First-principles data

Task: estimate the DFT (PBEsol) result for trigonal CsLiGeF6 (No. 149) (remark: without LO-TO splitting).
Answer: highest Γ-point phonon frequency 583 cm^-1

Task: estimate the PET-MAD-S 1.6+D3(BJ) (machine-learned potential) result for tetragonal CuGa2AsS2 (No. 119) ([100] axis strained uniaxially by -2%) (remark: without LO-TO splitting).
Answer: highest Γ-point phonon frequency 348 cm^-1